Simulation summary

compound & symmetry & system & functional & remark & result & experiment \\
\hline
Mo2V2SeTe7 & P3m1 & neutral Te vacancy (site 6 of 7), 36-atom cell & HSE06 hybrid DFT & - & total magnetization of the cell 8.113 μB; largest atomic spin magnetic moment 2.010 μB & - \\
CuTi2S4 (copper titanium sulfide) & I41/amd & substitutional In on the Cu site (In(Cu)), 1/4 substitution & r2SCAN meta-GGA & doubtful: it includes the strain energy of another functional's geometry & ΔE_sub 0.5 eV & - \\
KCl (potassium chloride) & - & (1 1 0) surface plane, film thickness 8.8 Å & HSE06@PBE & - & calculated minimum vertical band gap 5.615 eV & bulk KCl (Fm-3m): band gap = 8.4 eV (direct) \\
TlSbPBr & R3m & neutral Sb vacancy, 28-atom cell, from the pure elements & PET-OMAD-S (machine-learned potential) & - & formation enthalpy 2.0 eV & - \\
ordered Ga0.5Al0.5Sb (11-20) & R3m & film thickness 6.5 Å & DFT-LDA & - & average nearest-neighbor distance ⟨dNN⟩ 2.634 angstrom; film thickness t from the outermost nuclear positions 4.869 angstrom; shortest interatomic contact 2.615 angstrom & - \\
LaPd2Sb2 (lanthanum palladium antimonide) & P4/nmm & neutral O interstitial (O(i)), pure-element reservoirs, 30-atom supercell & AM05 & doubtful: it includes the strain energy of another functional's geometry & formation enthalpy -1.8 eV & - \\
Ga2NP (11-20) & P3m1 & film thickness 7.0 Å & PBEsol+D3(BJ) & - & electron affinity (EA) 4.2 eV & - \\
ScTaC2 (scandium tantalum carbide) & R-3m & neutral Ta on the Sc site (Ta(Sc)), supercell of 28 atoms & PW91 & - & D(E) averaged from about 0.4 eV below to about 0.4 eV above EF 0.180 states/eV per atom & - \\